Computed values

crystal, case, method, remark, added area-specific resistance vs. the undoped boundary [fΩ m²], ASR (area-specific resistance) [fΩ m²], mean reflection coefficient for electrons [%], G/A (Landauer) [×10¹⁵ S/m²]
Al at the symmetric (11-23)[1-100] tilt GB in Ru (hcp), "substitutional at Ru site, 3.63 solute atoms/nm²", PBEsol + Landauer transport, the same calculation in r2SCAN missed its lab check on pure metals' clean boundaries; may not be converged, 0.012, 0.660, 53.3, 0.8085